Calculated properties

r2SCAN predicts that Li$_2$AgSb (F$\bar{4}$3m, No. 216) has a density of 5.59 g/cm3, an energy above the lowest-energy combination of other phases of -6 meV/atom and a cohesive energy per atom of 2.65 eV atom⁻¹. r2SCAN gives PrFeO4 (P2/c) a density of 5.88 g/cm3. r2SCAN predicts that spinel tritin tetranitride has an atomic volume of 13.2 Å³ per atom. HSE06 predicts that ZrSnO$_4$ (P$\bar{4}$2$_1$m, No. 113) has a magnetization M of 0.00 Bohr magnetons per atom. HSE06 predicts that CuPd$_3$O$_4$ (Pmna, No. 53) (temperature: 300) (remark: without scattering by spins) has a largest eigenvalue of the κ$_l$ tensor at room temperature (HSE06 + BTE) of 76.02 W/(m·K), a directionally averaged lattice thermal conductivity κ$_L$ of the isotopically pure crystal at room temperature from the HSE06 phonon BTE of 79.19 W/(m·K), a κ$_{ph}$(300 K) along a from HSE06 Boltzmann transport calculations of 76.02 W/(m·K), a lattice contribution to the thermal conductivity along b at room temperature (Boltzmann transport, HSE06 hybrid functional) of 66.80 W/(m·K) and a phonon thermal conductivity along c at room temperature from Boltzmann transport calculations with the HSE06 hybrid functional of 74.52 W/(m·K). r2SCAN gives Ra$_3$La(BO$_3$)$_3$ (R$\bar{3}$, No. 148) an E$_{form}$ of -3.06 eV atom⁻¹. HSE06 predicts that SrLaTiTaO$_4$N$_2$ (P2$_1$, No. 4) has an ε$_s$ of 100.3. an optimally tuned hybrid (PBE-based) predicts that MgGaSiN$_3$ (Cc, No. 9) has a tuned amount of Fock exchange in the short range of 27.0 % and a spread Ω of the Wannier function used in the optimal tuning of 1.39 Å².